Computed values

According to PET-MAD-S 1.6 (machine-learned potential), Hf₂ZnGa in Fm-3m has an energy of formation of -0.3 eV per atom. According to DFT (PBEsol), Rb₂K₃NaF₆ in C2 has an energy of formation of -2.6 eV per atom.